Simulation summary

* Au1 Li1 O2 Te2 Y2 (space group P$\bar{4}$m2, tetragonal), uniaxial strain ∥ [100]: +0.8%: r2SCAN calculated band gap 0.9 eV